DFT results

formula & symmetry & system & theory & volume [Å³ per atom] \\
\hline
LaPtGa & P6₃/mmc & - & PBEsol & 22 \\
V4CN & P-3m1 & - & BEEF-vdW & 11 \\
ZrPd₆Sb & P4/mmm & - & r2SCAN+SOC & 16 \\
BaCa₂SeO₆ & R3̄ & (0001) biaxial strain, ε = -2% & HSE06 & 14 \\
SrCa4O5 & C2/m & -1.6% biaxial strain in the (001) plane & MACE-MPA-0 (machine-learned potential) & 14 \\
SrBrCl & F4̄3m & - & PBEsol & 30 \\
TaGa & P2₁/m & - & r2SCAN & 16 \\
Li₇O₂Cl₃ & I4/mmm & at a pressure of 1.5 GPa & PBEsol & 12 \\